Computed values

With DD-r2SCAN, we obtain for F incorporated on the C sublattice neighboring Mg incorporated on the Si sublattice in 4H-SiC (P6$_3$mc, hexagonal) (in its lowest form at each charge) (remark: not checked against measurements) an algebraically smallest eigenvalue of P$_{ij}$, the elastic dipole tensor, in the +1 charge state with E$_F$ at the valence-band edge (positive if the crystal expands) of 9.6 eV, an intermediate principal value of the force dipole tensor (elastic dipole, positive for dilation of the crystal) in the +1 charge state, E$_F$ at the valence band top of 12.7 eV and a largest principal value of the elastic dipole tensor in charge state +1 with the Fermi level at the VBM (positive for lattice expansion) of 17.0 eV. With DD-r2SCAN, we obtain for Ti on Hf's site next to a vacancy of O in monoclinic HfO2 (P21/c) (in its lowest form at each charge) (remark: not checked against measurements) an algebraically smallest eigenvalue of P$_{ij}$, the elastic dipole tensor, in the +2 charge state with E$_F$ at the valence-band edge (positive if the crystal expands) of -15.0 eV, an intermediate principal value of the force dipole tensor (elastic dipole, positive for dilation of the crystal) in the +2 charge state, E$_F$ at the valence band top of -5.5 eV and a largest principal value of the elastic dipole tensor in charge state +2 with the Fermi level at the VBM (positive for lattice expansion) of -0.5 eV.